First-principles data

With DFT-PBEsol, we obtain for the (231) surface of Ta<sub>4</sub>W (I4/m, #87) a vacuum work function of 4.27 eV.
Calculations on Ti<sub>2</sub>NiAl (I4/mmm, #139) with DFT-r2SCAN yield a net magnetization of 0.00 μ_B/atom.
Calculations on MgGeAs2 (I-42d) with G0W0 from r2SCAN, before the exciton yield a computed G0W0 band gap without excitonic effects of 1.77 eV.
With DFT-r2SCAN, we obtain for the (11-22) surface of LiTi<sub>2</sub>Ir<sub>3</sub> (P-3m1, #164) a surface energy per unit area of 2.78 J/m2.